Simulation summary

We ran PBE on hexagonal LaZn₃P₃ (lanthanum zinc phosphide) (P6₃/mmc, No. 194) and found that its theoretical smallest valence-to-conduction band separation at the same k-point is 0.97 eV.